| formula | system | method | remark | result |
|---|---|---|---|---|
| Re solute at the Σ19 (116)/[1-10] symmetrical tilt grain boundary of bcc Mo | one solute per 0.61 nm² of boundary area | RPBE | only its sign in r2SCAN was checked against measurements | ΔW$_{sep}$ per solute atom (Rice-Wang), solute at the most stable site of either fracture surface, negative for embrittlement 0.33 eV |
| Sb in place of Si at the coincidence phase boundary where Si-terminated CoSi$_{2}$(111) meets Si-terminated 3C-SiC(111) | 1.10 nm² of interface per solute atom, surface cell ratio 9:13, relative rotation 13.9°, residual SiC strain 1.5% / 1.5% | r²SCAN | this method missed its lab check; an idealized interface, with no sites tried inside the SiC; includes a transfer of charge that parted faces wouldn't have | Rice-Wang strengthening energy per solute atom (positive = strengthening, negative = embrittling), solute remaining on the SiC surface -1.88 eV; change in ideal work of separation per unit area on solute segregation, solute remaining on the SiC surface -0.27 J/m² |
| Cl substituting for Ni at the coincidence interface of NiAl(110) with Ru(0001) | one solute atom per 0.93 nm², matched at 8:15 surface cells, rotated by 30°, Ru strained by -0.2% and -2.2% | RPBE | the same calculation in r2SCAN missed its lab check; an idealized interface, with no sites tried inside the Ru; the conductor would break within itself first | Rice-Wang strengthening energy per solute atom (positive = strengthening, negative = embrittling), solute remaining on the NiAl surface -2.83 eV |
| Cl at the Σ11 (332)[1-10] symmetric tilt grain boundary in fcc Cu | one solute atom per 1.20 nm² | r²SCAN | only its sign was checked against measurements | ΔW$_{sep}$ per solute atom (Rice-Wang), solute at the most stable site of either fracture surface, negative for embrittlement -3.16 eV; ΔW$_{sep}$ per unit area with the solute on its preferred fracture surface, at the most stable site -0.42 J/m² |
| Mo substituting for Ni at the Σ5 (310)[001] symmetric tilt grain boundary in NiAl with the CsCl structure | one solute per 0.78 nm² of boundary area | RPBE | not checked against measurements | ΔW$_{sep}$ per solute atom (Rice-Wang), solute at the most stable site of either fracture surface, negative for embrittlement 0.35 eV |
| S on the Si site at the Σ11 (113)[1-10] symmetric tilt grain boundary in fluorite CoSi$_{2}$ | one solute per 0.94 nm² of boundary area | GGA-PBEsol | not checked against measurements; the fracture surfaces are metastable | ΔW$_{sep}$ per solute atom (Rice-Wang), solute at the most stable site of either fracture surface, negative for embrittlement -1.65 eV |
| P substituting for Si at the (011) twin boundary in MnP-type NiSi | one solute atom per 0.66 nm² | RPBE | not checked against measurements | ΔW$_{sep}$ per solute atom (Rice-Wang), solute at the most stable site of either fracture surface, negative for embrittlement -0.70 eV |
| interstitial F at the coincidence interface of C54 TiSi2(001) with Si-terminated 3C-SiC(111) | one solute atom per 0.59 nm², matched at 3:7 surface cells, rotated by 10.7°, SiC strained by 1.6% and 1%, with a the shortest axis and c the longest | RPBE | the same calculation in r2SCAN missed its lab check; an idealized interface, with no sites tried inside the SiC; includes a transfer of charge that parted faces wouldn't have | Rice-Wang strengthening energy per solute atom (positive = strengthening, negative = embrittling), solute remaining on the SiC surface -3.45 eV |
| phosphorus at the Σ5 (310)[001] symmetric tilt grain boundary in fcc iridium | one solute per 0.94 nm² of boundary area | GGA-PBEsol | only its sign in r2SCAN was checked against measurements | Rice-Wang strengthening energy per solute atom (positive = strengthening, negative = embrittling), solute left at its as-cleaved site -1.58 eV |
| S at the coincidence interface of Mo(110) with Ti-terminated TiN(111) | one solute atom per 0.98 nm², matched at 14:13 surface cells, rotated by 0.8°, TiN strained by 0.2% and -2.7% | RPBE | the same calculation in r2SCAN missed its lab check; an idealized interface, with no sites tried inside the TiN | Rice-Wang strengthening energy per solute atom (positive = strengthening, negative = embrittling), solute remaining on the TiN surface -3.56 eV |
| interfacial N at coincident Cu(111)/Ru(0001) | solute coverage 1 atom per 0.72 nm², 13:12 coincidence cell, 16.1° rotation, Ru strained -2.7% and -2.7% | r²SCAN | this method missed its lab check; an idealized interface, with no sites tried inside the Ru; the conductor would break within itself first | Rice-Wang change in work of separation per solute atom, solute on the Ru fracture surface (negative if embrittling) -1.23 eV; work of separation with solute minus that without, per area (solute on the Ru side of the fracture) -0.27 J/m² |
| P replacing Ru at the coincidence heterointerface of RuAl(110) and the Ti-terminated (111) face of TiN | 1.64 nm² of interface per solute atom, surface cell ratio 13:21, relative rotation 11.3°, residual TiN strain 1.7% / -1.2% | GGA-PBEsol | the same calculation in r2SCAN missed its lab check; an idealized interface, with no sites tried inside the TiN; a lower, rearranged form isn't counted; the conductor would break within itself first | Rice-Wang strengthening energy per solute atom (positive = strengthening, negative = embrittling), solute remaining on the TiN surface -1.64 eV |
| Ag substituting for Ru at the Σ3 (112)[1-10] symmetric tilt grain boundary in CsCl-type RuAl | one solute atom per 0.87 nm² | RPBE | not checked against measurements | ΔW$_{sep}$ per solute atom (Rice-Wang), solute at the most stable site of either fracture surface, negative for embrittlement -1.42 eV |
| oxygen at the Σ5 (310)[001] symmetric tilt grain boundary in fcc aluminum | one solute per 1.01 nm² of boundary area | r²SCAN | only its sign was checked against measurements | Rice-Wang strengthening energy per solute atom (positive = strengthening, negative = embrittling), solute left at its as-cleaved site 0.00 eV; areal change in separation energy caused by the solute, with no solute rearrangement to other sites on the fracture surface 0.00 J/m² |
| interfacial C at coincident Cu(111)/Ti(0001) | solute coverage 1 atom per 0.66 nm², 4:3 coincidence cell, 30° rotation, Ti strained -0.6% and -0.6% | GGA-PBEsol | the same calculation in r2SCAN missed its lab check; an idealized interface, with no sites tried inside the Ti; a lower, rearranged form isn't counted; the conductor would break within itself first | Rice-Wang change in work of separation per solute atom, solute on the Cu fracture surface (negative if embrittling) 1.89 eV |
| Cu solute at the hcp Ru Σ7 (0001) twist grain boundary | one solute per 1.33 nm² of boundary area | r²SCAN | only its sign was checked against measurements | ΔW$_{sep}$ per solute atom (Rice-Wang), solute at the most stable site of either fracture surface, negative for embrittlement -0.29 eV; ΔW$_{sep}$ per unit area with the solute on its preferred fracture surface, at the most stable site -0.03 J/m² |